Computed values

crystal; symmetry; system; theory; remark; result
HgCd2; I4/mmm, No. 139; r2SCAN structure; r²SCAN with spin–orbit coupling + Boltzmann transport with a constant mean free path; not checked against measurements; "Δρ_⊥/ρ_0 (orbital, averaged over three axes, Bλ = 100 T·nm) 2.0 %; Δρ_⊥/ρ_0 (orbital, averaged over three axes, Bλ = 1000 T·nm) 43 %; orbital Δρ_∥/ρ_0 averaged over three axes at Bℓ = 100 T·nm 1.4 %; orbital Δρ_∥/ρ_0 averaged over three axes at Bℓ = 1000 T·nm 21 %"
gas-phase reaction Ru(dmbd)(CO)2 + cyclo[NHSiH2NHSiH2] → RuH(cyclo[NSiH2NHSiH2])(dmbd)(CO)2; -; "second reactant: a molecular model of a silazane ring of two Si; surface modeled: silicon nitride; dmbd: 2,3-dimethylbutadiene"; transition-state theory with Eckart tunneling on PW6B95-D3(BJ)//ωB97X-D3(BJ); "not checked against measurements; the pair has a much lower bound form, so the molecule may stay on the site instead; a structure keeps a stray imaginary mode; part of the path wasn't followed, so the barrier may be higher"; "base-10 logarithm of the limiting high-pressure rate constant k_∞ in cm³ molecule⁻¹ s⁻¹ at 100 °C -25.1; base-10 logarithm of the limiting high-pressure rate constant k_∞ in cm³ molecule⁻¹ s⁻¹ at 200 °C -23.1; base-10 logarithm of the limiting high-pressure rate constant k_∞ in cm³ molecule⁻¹ s⁻¹ at 300 °C -21.8; base-10 logarithm of the limiting high-pressure rate constant k_∞ in cm³ molecule⁻¹ s⁻¹ at 400 °C -20.8"
amorphous Ta2O5; -; one H2 molecule, at one cell's lowest site, centred 2.4 Å from the nearest atom of the undisturbed glass, closest contact H to O 2.21 Å, at rest; r²SCAN+rVV10; a learned potential made the glass; "overall charge on the molecule by Bader partitioning 0.00 e; bond length r of the molecule 0.743 angstrom; Δr_max of the host atoms 0.11 angstrom; glass strain energy 0.03 eV"
interstitial H in a stack of monoclinic HfO2(010) between Mo(110) electrodes; -; 3.2 Å inside the electrode from interface 1, 9.4×10¹³ per cm²; LAK; one site in one model; Bader charge on H -0.63 e
gas-phase dissociative electron attachment e⁻ + MeSH → CH2SH⁻ + H; -; parent molecule: methanethiol; PBE0-D3(BJ)//ωB97X-D3(BJ); not checked against measurements; thermodynamic threshold energy at 0 K 3.42 eV
siloxane-bridged α-quartz SiO2(0001) with 7.0 HCl/nm² adsorbed on the bare surface; -; 1.44 nm² cell; r²SCAN+rVV10; a rebuilt layer, which a real surface needn't reach; "mean Bader charge per added chlorine atom bonded to 1 Si -0.78 e; average Cl–Si distance for added Cl with 1 bonded Si neighbours 2.063 angstrom"
GeTe; R3m, No. 160; polar rhombohedral structure, in tension along [0001], other stresses relaxed; r2SCAN; -; "volume strain ε_V in tension at ε = 8.8% 6.0 %; volume strain ε_V in tension at ε = 10% 6.8 %; volume strain ε_V in tension at ε = 11% 7.4 %; volume strain ε_V in tension at ε = 12.5% 8.4 %; volume strain ε_V in tension at ε = 15% 10.0 %"
reaction 6 Pt(CH3)2(cod)(g) + 5 SiHCl3(g) → Pt6Si5(s) + 6 CH2CHCCH(g) + 12 C2H2(g) + 7 H2(g) + 12 CH3(g) + 15 HCl(g); -; cod: 1,5-cyclooctadiene; ωB97M-V with measured sublimation enthalpies and rev-vdW-DF2's formation energy of the solid; this method missed its lab check; reaction enthalpy at 298 K 60.59 eV
gaseous Zr(OiPr)2; -; name: diisopropoxozirconium; ωB97M-V//ωB97X-D3(BJ); "a ground state's spin is unsure; spin-contaminated"; "Zr 5s weight in the hole orbital created by vertical ionization 56 %; Zr 4d weight in the hole orbital created by vertical ionization 38 %; vacated-MO fraction outside the free atoms' occupied AO shells (vertical ionization) 5 %; RMS radius of the orbital vacated by vertical ionization 1.8 angstrom"
one zirconium atom on free-standing graphene with a double vacancy whose 4 edge atoms are replaced by oxygen; -; -; HSE06+rVV10 on r²SCAN+rVV10 geometries; the same calculation in r2SCAN+rVV10 missed its lab check; "E_TS (through-sheet penetration, free atom = 0) -3.97 eV; ΔE_TS for passing through the sheet (ref. adatom on pristine sheet) -1.96 eV"
unimolecular decomposition of HO2(g) to OH(g) and O(g); -; parent molecule: hydroperoxyl radical; ωB97M-V//ωB97X-D3(BJ); not checked against measurements; bond strength (BDE, 0 K) 2.87 eV
gaseous Mo(CH3O)(OH)Cl2; -; -; r²SCAN-D4//ωB97X-D3(BJ); the singlet is spin-contaminated, so the true gap may be twice this; energy of the singlet state with respect to the triplet state 41.2 kJ/mol
TaN; P-6m2, No. 187; WC-type structure, under a constant hydrostatic tension of 2 GPa, in tension along [0001], other stresses relaxed, stress and strain counted from the hydrostatic state; r2SCAN; -; "true tensile stress at 1% strain 7.79 GPa; true tensile stress at 2.5% strain 18.8 GPa; true tensile stress at 5% strain 35.7 GPa; true tensile stress at 7.5% strain 50.7 GPa; true tensile stress at 10% strain 64.1 GPa; true tensile stress at 12.5% strain 75.8 GPa"
loss of one H from AlH2(N(CH3)3)* to form AlH(N(CH3)3)* and H* on mixed Al/Ir-terminated IrAl(110); -; -; harmonic transition-state theory on rev-vdW-DF2; "this method missed its lab check on barriers; a bond is so stretched that an adsorbate may be little more than its pieces"; "log10 of the rate constant of the forward reaction in s⁻¹ at 200 °C 11.4; log10 of the rate constant of the forward reaction in s⁻¹ at 300 °C 11.7; log10 of the rate constant of the forward reaction in s⁻¹ at 400 °C 11.9; log10 of the reverse rate constant in s⁻¹ at 300 °C, per site at unit coverages 9.5"
an isolated pair of neutral Li and I atoms; -; lowest electronic state found, relative to the separate atoms; scalar-relativistic CCSD(T); not checked against measurements; "interaction energy at a separation of 0.9 Å 57.42 eV; interaction energy at a separation of 1 Å 38.68 eV; interaction energy at a separation of 1.1 Å 26.66 eV; interaction energy at a separation of 1.2 Å 18.33 eV; interaction energy at a separation of 1.3 Å 12.21 eV; interaction energy at a separation of 1.4 Å 7.608 eV"
isolated system of one neutral silicon atom and one neutral manganese atom; -; lowest electronic state found, relative to the separate atoms; scalar-relativistic CCSD(T); not checked against measurements; "interaction energy at a separation of 1 Å 61.46 eV; interaction energy at a separation of 1.4 Å 10.37 eV; interaction energy at a separation of 1.5 Å 6.480 eV; interaction energy at a separation of 1.6 Å 3.761 eV; interaction energy at a separation of 1.8 Å 0.682 eV; interaction energy at a separation of 2 Å -0.709 eV"
amorphous TiO2 with 4.1 OH/nm²; -; reaction aniline → aniline* (which only swaps a proton with the surface), 1.46 nm² cell, gas at 10 Pa; transition-state theory on ωB97M-V//r²SCAN+rVV10; "r2SCAN+rVV10 missed its lab check on sticking probabilities; one patch of a glass that a learned potential made; other bonds change too; the product can fall back, so it assumes a further step that takes 1 s; the saddle may be that of another motion; the step only swaps a proton, and leaves the molecule whole; with estimated vibrations"; "log10 of the net turnover frequency in s⁻¹ at 150 °C, neglecting competing reactions -2.6; log10 of the net turnover frequency in s⁻¹ at 250 °C, neglecting competing reactions -2.5; log10 of the net turnover frequency in s⁻¹ at 350 °C, neglecting competing reactions -4.3; log10 of the net turnover frequency in s⁻¹ at 450 °C, neglecting competing reactions -5.6"
amorphous In-Zn-O with In:Zn = 1:2; -; "O atom (bonded to 1 In and 3 Zn; 3.74 Å from the defect) at an O vacancy holding one H (charge +1; as H on metal; the missing O was bonded to 1 In and 2 Zn; nearest metals Zn at 1.9 Å, In at 2.0 Å, Zn at 2.0 Å, In at 3.2 Å and Zn at 3.3 Å)"; r2SCAN; "not checked against measurements; a learned potential made the glass; without the cell's charged background, about 0.2 eV higher per unit of positive charge; with the core hole its sign may differ"; "ΔE_B(O 1s, initial state) with respect to the pristine-film O average 0.01 eV; initial-state contribution to the O 1s binding energy shift, referenced to the same atom with no defect present 0.09 eV"
one Cr atom on suspended single-layer 1T-TiS2 with a closest-spaced pair of V_S, one per face; -; -; r²SCAN+rVV10; "this method missed its lab check; includes a lasting relaxation of the sheet; the empty opening is metastable"; "E_TS (through-sheet penetration, free atom = 0) -1.59 eV; E_f of the penetration transition state (μ_Cr = bulk Cr) 2.16 eV; ΔE_TS for passing through the sheet (ref. adatom on pristine sheet) 1.68 eV"
gas-phase dissociative electron attachment e⁻ + InMe(OMe) → InMe + OCH3⁻; -; -; PBE0-D3(BJ)//ωB97X-D3(BJ); not checked against measurements; thermodynamic threshold energy at 0 K 0.39 eV
bare monoclinic-phase HfO2 (001) substrate; -; "surface O atom (bonded to H and 2 Hf; donating an H bond to Cl; 0.1 Å above the adsorbate-free surface's top heavy atom) beside reacted HCl (split into Cl (on Hf) and H (on O)), coverage 0.95 per nm²"; HSE06 ΔSCF on r²SCAN+rVV10 geometries; "its lab check passed, but had no case like this; the surface is metastable, as it has a lower form; other products may be lower"; "O 1s core-electron binding energy (CEBE) from the adsorbate-free substrate's vacuum level on a scale anchored to one measured line 537.51 eV; XPS chemical shift of O 1s from the substrate component 1.47 eV"
Li2AuTl; F-43m, No. 216; r2SCAN structure; r2SCAN; the lattice has imaginary phonons at 295 K in one or more functionals; mean Fermi velocity v_F 11.0 ×10⁵ m/s
vacuum-separated ZrO2 (011) slab containing 8 cation planes and constructed from the non-centrosymmetric orthorhombic structure (space group Pca2_1); -; polar axis c, with 1 × (3 O replaced by 2 N) on each face per 38 Å² cell; HSE06 on r²SCAN+rVV10 geometries; "not checked against measurements; includes the effect of the field from its faces' net charge; it may have no barrier to the lower form; rough, as the bare film leaves this phase; only metastable"; substitution energy relative to the bare film per 3 O replaced with 2 N, with NH3 as reactant and H2O as product (negative if favourable) 4.810 eV
MoSi2; I4/mmm, No. 139; Si vacancy (V(Si)) diffusion, self-diffusion, rich limits set by the pure elements or spontaneous vacancies, ignoring other compounds; r2SCAN; "this method missed its lab check; may not be converged with the cell's size; diffusion in real samples may be far faster"; "Mo-rich activation energy for diffusion via equilibrium vacancies 2.27 eV; Si-rich activation energy for diffusion via equilibrium vacancies 2.98 eV"